First-principles data

Calculations on SbBN2 in Cmm2 with rev-vdW-DF2 yield a volume of 12.7 Å³ per atom.